First-principles data

Compound	Space group	System	Method	Quantum efficiency at 940 nm [%]	Bandwidth-efficiency product [GHz]
CaGeTe₂	No. 166	wavelength: 940, thickness: 800, diameter: 10, bias: 2.8, gap: HSE06, bands: hse06	a photodiode's simulation (drift-diffusion, with HSE06's gap and carriers and r2SCAN+rVV10's spectrum)	0.00	0.00
BeZnSi₂P₄	No. 121	wavelength: 940, thickness: 600, diameter: 5, bias: 1.2, gap: HSE06, bands: hse06	a photodiode's simulation (drift-diffusion, with HSE06's gap and carriers and r2SCAN's spectrum)	0.00	0.00